Simulation summary

Au1 Pd3 Sr6 (P2_1/m), Au-197 Moessbauer spectrometry
functional: DFT-r2SCAN
gold quadrupole splitting Δ: -1.57 mm/s
electric field gradient (EFG) Vzz at gold nuclei: -14.8 ×10²¹ V/m²
EFG asymmetry parameter η at the Au site: 0.01

Ir2 Mn1 Na2 S6 (C2/m), Ir-193 Moessbauer spectrometry
functional: DFT-r2SCAN
iridium quadrupole splitting Δ: 1.10 mm/s
electric field gradient (EFG) Vzz at iridium nuclei: 7.06 ×10²¹ V/m²
EFG asymmetry parameter η at the Ir site: 0.28

Ir1 Ta2 Ti2 (I4/mmm), Ir-193 Moessbauer spectrometry
functional: DFT-r2SCAN
iridium quadrupole splitting Δ: -3.68 mm/s
electric field gradient (EFG) Vzz at iridium nuclei: -23.9 ×10²¹ V/m²
EFG asymmetry parameter η at the Ir site: 0.00

As4 Au1 Pd3 Sr2 (P-4m2), Au-197 Moessbauer spectrometry
functional: DFT-r2SCAN
gold quadrupole splitting Δ: 0.00 mm/s

Ba1 Ga2 Ir3 (P6/mmm), Ir-193 Moessbauer spectrometry
functional: DFT-r2SCAN
iridium quadrupole splitting Δ: -2.34 mm/s
electric field gradient (EFG) Vzz at iridium nuclei: -15.2 ×10²¹ V/m²
EFG asymmetry parameter η at the Ir site: 0.10

Ac3 Au1 S7 Si1 (P6_3), Au-197 Moessbauer spectrometry
functional: r2SCAN+rVV10
gold quadrupole splitting Δ: 3.79 mm/s
electric field gradient (EFG) Vzz at gold nuclei: 35.7 ×10²¹ V/m²
EFG asymmetry parameter η at the Au site: 0.00

Au2 Ba1 Ge1 S2 Se2 (C2), Au-197 Moessbauer spectrometry
functional: r2SCAN+rVV10
gold quadrupole splitting Δ: -4.52 mm/s
electric field gradient (EFG) Vzz at gold nuclei: -42.6 ×10²¹ V/m²
EFG asymmetry parameter η at the Au site: 0.06

PaIrAl5 (P4/mmm), 193Ir Mössbauer spectrum
functional: DFT-r2SCAN
iridium quadrupole splitting Δ: -0.76 mm/s
electric field gradient (EFG) Vzz at iridium nuclei: -4.96 ×10²¹ V/m²
EFG asymmetry parameter η at the Ir site: 0.00